Simulation summary

An In atom (in C2H6In; bonded to 2 C, and to 2 O of the surface) of the adsorbed product of the step O-H* + InMe3 → O-InMe2* + CH4 on hydroxylated m-HfO2(-111) with 2.3 terminal OH, 2.3 bridging OH and 2.3 H2O per nm² (coverage 0.76 per nm²) was studied in r2SCAN on r2SCAN+rVV10 geometries (remark: the product may have lower forms), where its Bader charge of In (ground state) equals 1.44 e, its Bader charge of In (with the core hole, counting its charge) equals 1.84 e and its adsorbate's gain of Bader electrons with the core hole (which overstates the charge transfer) equals 0.21.